Simulation summary

Calculations on a substitutional nitrogen impurity (N_O) in amorphous In-Ga-Zn-O of composition In:Ga:Zn = 10:1:1 (O site, pre-defect nearest-neighbor distances 2.08 Å (In), 2.09 Å (Zn), 2.11 Å (In), 2.52 Å (In)) with HSE06 (relaxed in HSE06) (remark: a learned potential made the glass; not checked against measurements, and a related check on crystals missed; the RPA puts such levels lower in energy; one site in one model; may include the glass's own relaxation) yield a (-/+) defect level below the bottom of the conduction band of 0.44 eV.
With DFT-PBEsol, we obtain for polar orthorhombic (Pca21) Hf0.5Zr0.5O2 with Lu on 12.5% of the cation sites and compensating vacancies on 3.12% of the O sites (cell relaxed to zero stress, single Hf14Zr14Lu4O62 SQS, all units switched together via the tetragonal structure) (remark: not checked against measurements) a ferroelectric switching barrier of 26.1 meV per formula unit, a ΔE(reversed − initial), same dopant site occupancy of 24.2 meV per formula unit and a spontaneous polarization Ps (half the switched charge along c) of 38.1 μC cm⁻².
Calculations on a C atom (bonded to 3 H and Al; one of 2 alike) of intact adsorbed AlMe2Cl on hydroxylated α-Al2O3(0001), with 15.3 bridging OH per nm² (coverage 0.73 per nm²) with PBEsol ΔSCF on r2SCAN+rVV10 geometries (remark: not checked against measurements) yield a C 1s CLS (reference: C bonded to 3 H and Al in AlMe2Cl gas) of -2.51 eV.
With DFT-PBEsol, we obtain for the perovskite compound BaTiO3 (single-domain R3m phase at 0 K, (111) thin film with -2% in-plane biaxial strain, axes apc ≤ bpc ≤ cpc, strain held fixed) (remark: the same calculation in r2SCAN+rVV10 missed its lab check; functionals disagree over twofold along one direction; the cell is polar, so this may be a frozen ferroelectric's response) a min. principal dielectric constant (static) of 55.1, an intermediate principal value of the static permittivity tensor of 83.0 and a largest principal static dielectric constant of 83.5.
Calculations on C at the Σ9 (111)/(-1-15)[1-10] asymmetric tilt grain boundary in fcc Cu (interstitial, 1.0 solute atoms/nm²) with LAK + Landauer transport (remark: the same calculation in r2SCAN missed its lab check on pure metals' clean boundaries; a lower structure may exist; may not be converged) yield a solute contribution to the specific grain boundary resistance of 0.098 fΩ m², a specific resistance (resistance × area) of 0.244 fΩ m², a mean electron reflection probability for incidence from the (111) grain of 21.1 %, a mean electron reflection probability for incidence from the (-1-15) grain of 21.8 % and a ballistic Landauer conductance per unit area of 0.8803 ×10¹⁵ S/m².
With PBEsol on HSE06 geometries, we obtain for Si-site Ge in sinoite (disilicon dinitride oxide) (charge -1, spin 1/2, about C1 symmetry, nucleus: Si with 1 O at 1.63 Å and 3 N at 1.69 to 1.74 Å, 3.1 Å from the atom with the most spin) (remark: this charge is never the stable one) a site spin magnetisation (Voronoi-cell integration) of 0.009 electrons.
With RPBE on rescaled r2SCAN geometries, we obtain for a free-standing 2.93 nm thick (100) film of PtAl (P213) (24 atomic layers, both faces Al/Pt-terminated and cut 0.92 Å above the next Al/Pt layer) a density of states at the Fermi level of 0.138 states/(eV atom).
With DFT (r2SCAN), we obtain for an O atom (bonded to 4 Zn; 3.39 Å from the defect) at an O vacancy (charge 0; the missing O was bonded to 1 In and 4 Zn; nearest metals Zn at 1.7 Å, Zn at 1.7 Å, In at 2.3 Å, Zn at 2.3 Å and Zn at 2.4 Å) in In-Zn-O in the amorphous phase (In:Zn at. ratio 1:5) (remark: not checked against measurements; a learned potential made the glass; it may ionize in a larger cell; with the core hole its sign may differ) an initial-state O 1s core-level binding energy shift relative to the O average in the defect-free film of -0.06 eV and an initial-state oxygen 1s core-electron binding energy minus that of the same atom without the defect of 0.09 eV.
Calculations on an O atom (bonded to 3 Ga; 2.92 Å from the defect) at interstitial H (charge -1; as a hydroxyl; nearest metals Ga at 2.5 Å, Ga at 2.5 Å, Ga at 2.6 Å, Ga at 2.7 Å and Ga at 2.7 Å) in am-Ga2O3 with DFT (r2SCAN) (remark: not checked against measurements; a learned potential made the glass; metals trap two of the electrons, and in HSE06 such forms are almost never as stable as charge +1; includes a lasting rearrangement of the glass; without the cell's charged background, about 0.2 eV higher per unit of positive charge; with the core hole its sign may differ) yield an initial-state O 1s core-level binding energy shift relative to the O average in the defect-free film of 0.27 eV and an initial-state oxygen 1s core-electron binding energy minus that of the same atom without the defect of 0.14 eV.
Calculations on ethyl mercaptan adsorbed on a bare GaN(10-10) surface (molecularly adsorbed at 1.01 per nm²) with HSE06-D3//r2SCAN+rVV10 (remark: not checked against measurements; at best metastable, as a reacted form is lower in r2SCAN+rVV10) yield an adsorption energy (negative if bound) of -1.37 eV.
With DFT (r2SCAN), we obtain for amorphous gallium zinc oxide (Ga:Zn = 5:1 in atomic ratio) with interstitial oxygen (at a site where it relaxes in charge state 0 to a peroxide ion, with O–Ga bonds of 1.94 and 2.03 Å on one O and 1.91 and 2.08 Å on the other) (remark: a learned potential made the glass; not checked against measurements, and a related check on crystals missed; one site in one model) a (2-/0) defect level above the top of the valence band of 0.58 eV.
Calculations on the gas-phase reaction SiH2(NMe2)2 → SiH2(NMe2) + NMe2 with a collision-limit estimate on ωB97M-V//PBE0-D3(BJ) (remark: not checked against measurements) yield a log10 k∞ (s⁻¹), upper bound, 200 °C of -23.0, a log10 k∞ (s⁻¹), upper bound, 300 °C of -15.4 and a log10 k∞ (s⁻¹), upper bound, 400 °C of -10.1.
With HSE06 on r2SCAN geometries, we obtain for a Ga atom (bonded to 4 O; 3.92 Å from the defect) at interstitial H (charge -1; as H on metal; nearest metals Zn at 1.8 Å, Ga at 1.8 Å, In at 2.1 Å, In at 2.7 Å and Zn at 3.1 Å) in am-InGaZnO4 (remark: such values missed their lab check; a learned potential made the glass; usually not the lowest form at this charge) a ⁷¹Ga quadrupolar coupling constant C_Q of -11.7 MHz.
Calculations on an O atom (bonded to 1 In and 2 Ga; 3.42 Å from the defect) at an O vacancy (charge 0; the missing O was bonded to 1 In and 2 Ga; nearest metals Ga at 2.0 Å, In at 2.1 Å, Ga at 2.3 Å, In at 2.4 Å and In at 3.2 Å) in In-Ga-O in the amorphous phase (In:Ga at. ratio 2:1) with DFT (r2SCAN) (remark: not checked against measurements; a learned potential made the glass; with the core hole its sign may differ) yield an initial-state O 1s core-level binding energy shift relative to the O average in the defect-free film of 0.34 eV and an initial-state oxygen 1s core-electron binding energy minus that of the same atom without the defect of 0.34 eV.
With B3LYP-D4/C-PCM with no outer waters, we obtain for the monocation [PbF(H2O)3]⁺ in water solution (distorted seesaw, singlet) a highest vibrational wavenumber in the harmonic approximation of 3830 cm^-1.
Calculations on Si-site Al in quartz (silicon dioxide) (P3_221) (defect charge of -1) with DFT (r2SCAN) yield an avg. Bader charge (4 O sites, 1.7 Å from defect center) of -1.61 e, an avg. Bader charge (4 Si sites, 3.1 Å from defect center) of 3.22 e, an avg. Bader charge (3 O sites, 3.5 Å from defect center) of -1.62 e, an avg. Bader charge (3 O sites, 3.6 Å from defect center) of -1.62 e and a Bader effective charge of an individual O atom at a distance of 4.0 Å from the defect center of -1.62 e.
Calculations on gas-phase negative ion formation via e⁻ + ICl3 → ICl2 + Cl⁻ with PBE0-D3(BJ)//ωB97X-D3(BJ) (remark: not checked against measurements) yield a thermodynamic threshold (T = 0 K) of -1.91 eV.
Calculations on the gas-phase reaction Bi(OEt)3 → BiH(OEt)2 + MeCHO with transition-state theory on ωB97M-V//PBE0-D3(BJ) (remark: not checked against measurements) yield a log10 of the high-pressure-limit rate constant in s⁻¹ at 200 °C of -5.1, a log10 of the high-pressure-limit rate constant in s⁻¹ at 300 °C of -1.9 and a log10 of the high-pressure-limit rate constant in s⁻¹ at 400 °C of 0.3.
With r2SCAN+rVV10, we obtain for the ligand transfer O* + NbCl5 → O-NbCl4* + Cl*, which hands Cl to a top Hf atom (originally bonded to 6 O) on HfO2(-111) (monoclinic phase, bare surface) (1.31 nm² surface cell) (remark: not checked against measurements; a higher saddle may lie on the way) an activation barrier relative to the adsorbed state of 0.39 eV, an ETS relative to the separated reactants of -3.03 eV and an energy barrier for the back reaction of 0.65 eV.
With scalar-relativistic CCSD(T), we obtain for an isolated neutral B–Br atom pair (ΔE = E_pair − ΣE_atom, lowest electronic state identified) (remark: not checked against measurements) an interatomic potential at 1.5 Å of -1.941 eV and an interatomic potential at 1.6 Å of -3.314 eV.
With DFT (LDA), we obtain for bilayer α-In2Se3 with oppositely polarized layers (tetrahedral sides outward) sliding from AbBcA BaCcB into AbBcA CbAaC registry (biaxially strained by -4%, stacking written from the bottom layer up, anion sites capitalized) (remark: the same calculation in r2SCAN+rVV10 missed its lab check; a layer's own planes slip at some shifts, so it may keep its form only by symmetry) a shear domain wall width (Frenkel-Kontorova model) of 3.52 nm.
Calculations on Rh(CH2CHCH2)3 + AlH3 → RhH(CH2CHCH2)2 + AlH2(CH2CHCH2) (gas-phase ligand exchange) with transition-state theory with Eckart tunneling on PBE0-D3(BJ)//ωB97X-D3(BJ) (remark: not checked against measurements; one step's saddle wasn't found in DFT; overstated, as the saddle lies below the reactants; the pair may be trapped as a complex) yield a log₁₀ of the second-order rate constant (cm³ molecule⁻¹ s⁻¹) in the infinite-pressure limit at 100 °C of -12.0, a log₁₀ of the second-order rate constant (cm³ molecule⁻¹ s⁻¹) in the infinite-pressure limit at 200 °C of -12.4, a log₁₀ of the second-order rate constant (cm³ molecule⁻¹ s⁻¹) in the infinite-pressure limit at 300 °C of -12.6 and a log₁₀ of the second-order rate constant (cm³ molecule⁻¹ s⁻¹) in the infinite-pressure limit at 400 °C of -12.8.
With harmonic transition-state theory on r2SCAN+rVV10//rev-vdW-DF2, we obtain for the dissociation of NH2NH* into NH2* and NH* on Mo/N-terminated β-Mo2N(001) (remark: the same calculation in rev-vdW-DF2 missed its lab check on barriers) a log10(k1/s⁻¹), forward step, T = 200 °C of 7.2, a log10(k1/s⁻¹), forward step, T = 300 °C of 8.3, a log10(k1/s⁻¹), forward step, T = 400 °C of 9.1 and a log10(k_rev/s⁻¹) at 300 °C, per site at unit coverages of -9.0.
With transition-state theory on rev-vdW-DF2//r2SCAN+rVV10, we obtain for the reaction [C5H14NSi]* + Ti(NMe2)4 → NMe2* + [C5H14NSi]Ti(NMe2)3* (Ti(NMe2)4 = tetrakis(dimethylamido)titanium) at a full inhibitor layer of (dimethylamino)trimethylsilane (bound by SiMe3(NMe2) → SiC5H14N* + ½ H2; 1.9 per nm²) on bare (0001) face of ruthenium (cell footprint 1.57 nm², gas pressure set to 10 Pa) (remark: not checked against measurements; from a constrained structure, not a true saddle; with estimated vibrations) a log10 of the first-order rate constant for reaction of the adsorbed species, in s⁻¹, at 250 °C of -14.3.
With hybrid DFT (HSE06), we obtain for substitutional Mo in Si (silicon) (charge -1, spin 1/2, about D2d symmetry, nucleus: Si with 3 Si at 2.35 to 2.36 Å and 1 Mo at 2.41 Å, 2.41 Å from the atom with the most spin, mean of 4 alike) (remark: the isotropic part lacks core polarization) a ²⁹Si isotropic hyperfine coupling constant of 45.6 MHz and an axial component b of the ²⁹Si hyperfine tensor (A∥ = a + 2b) of 1.45 MHz.
Calculations on the conversion of adsorbed Cp to adsorbed CHCHCHCHCH on Rh(111) with r2SCAN+rVV10//rev-vdW-DF2 (remark: the same calculation in rev-vdW-DF2 missed its lab check; the slab's lower magnetic state isn't used) yield an ETS − EIS, with the adsorbed reactant as initial state of 1.17 eV.
Calculations on tungsten as an impurity at the Σ = 11 (332) symmetrical tilt boundary about [1-10] in b.c.c. molybdenum (solute coverage 1.07 atoms/nm²) with DFT (r2SCAN) (remark: this method missed its lab check; the solute's site lies off the boundary plane) yield an E_seg at the most stable site (reference: most stable site in bulk Mo, negative = bound) of 0.01 eV.
With r2SCAN ΔSCF, we obtain for the Sb-C pair (Sb_Ge–C_Ge) in Ge (germanium) (at the measured lattice, charge +1, atom: Ge with 1 C at 2.10 Å and 3 Ge at 2.49 to 2.50 Å, 2.1 Å from the defect) (remark: such values missed their lab check; one k-point can split like atoms by about 0.3 eV) a Ge 2p core-level shift relative to the perfect crystal of 0.56 eV, an initial-state Ge 2p binding-energy shift with respect to the pristine crystal of 0.49 eV and a core-hole screening component of the germanium 2p XPS chemical shift vs. the defect-free crystal of 0.07 eV.
With r2SCAN ΔSCF on r2SCAN+rVV10 geometries, we obtain for a Cl atom (in Cl2Hf; bonded to Hf, and to Zr of the surface) of the adsorbed product of the step HfCl3* → HfCl2* + Cl* (earlier: HfCl4 dissociates at its bond to Cl) on clean (-111)-oriented monoclinic ZrO2 surface (areal coverage of 0.75 per square nanometer) (remark: its lab check passed, but had no case like this; the product may have lower forms) a Cl 2p3/2 core-electron binding energy (CEBE) from the adsorbate-free substrate's vacuum level on a scale anchored to one measured line of 203.99 eV.
With TASK on r2SCAN geometries, we obtain for Ga-doped SiGe (F-43m, 2.2×10²⁰ cm⁻³, 0.926% of Ge sites substituted) (neutral dopants arranged periodically in an ordered alloy, fixed undoped r2SCAN cell, without spin-orbit interaction) (remark: the same calculation in HSE06 missed its lab check) a Drude effective mass for an equal density of holes in the rigid bands of the undoped host of 0.264 m_e and an unscreened plasma energy of the undoped host in the rigid-band approximation at the same hole concentration of 1.07 eV.
Calculations on an N atom (in C6H19N2Si, which has no bond to the surface; bonded to H, 2 C and Si; donating an H bond to O) of reacted SiMe2(NMe2)2 (turned into C6H19N2Si (with H from the slab, with no bond to the surface)) on hydroxylated anatase TiO2(001) slab with 4.7 terminally bound OH per nm² of surface (areal coverage of 0.78 per square nanometer) with r2SCAN+rVV10 (remark: the real surface's full reconstruction is left out; other products may be lower) yield a d_N-H of 1.08 Å, a d_N-C of 1.49 Å, a d_N-Si of 1.86 Å, a H···O hydrogen-bond length (as donor) of 1.52 Å and a height relative to the topmost heavy atom of the surface before adsorption of 2.1 Å.
With optB88-vdW//rev-vdW-DF2, we obtain for H adatom on Si-terminated NbSi2(10-12) (remark: the same calculation in rev-vdW-DF2 missed its lab check) a reaction energy of formation from gaseous H2 of -0.42 eV.